Computed values

EAM (force field) gives L12 Ni3Fe (Pm-3m) (+0.5% uniaxial strain along [001]) a strain-induced change in total energy of 0.191 meV atom⁻¹ and a uniaxial tensile stress (negative in compression) of 1.181 GPa.